DFT results

bond scission of adsorbed CH2OH that gives CH2* and OH* on the Al-terminated (100) surface of NiAl / rev-vdW-DF2 (remark: not checked against measurements) / ΔE of reaction with adsorbates at infinite separation -1.85 eV
a-InGaZnO4 (6.9 OH/nm²), reaction O-H* + InCp → O-In* + CpH (first ligand exchange), 1.16 nm² cell / rev-vdW-DF2//r2SCAN+rVV10 (remark: not checked against measurements; one patch of a glass that a learned potential made) / E(separated products) − E(separated reactants) -0.29 eV / reaction energy from isolated reactants to adsorbed products (before desorption) -0.73 eV / gaseous product desorption energy 0.44 eV
elementary step NHNH* + * → NHN* + H* on Ir(100) / optB88-vdW//rev-vdW-DF2 (remark: not checked against measurements) / ΔE of reaction with adsorbates at infinite separation 0.14 eV
the reaction AlH2(CH3)* → AlH(CH3)* + H* on Al-terminated D023-ZrAl3(110) / RPBE//rev-vdW-DF2 (remark: this method puts whole depositions too far uphill) / ΔE of reaction with adsorbates at infinite separation 0.15 eV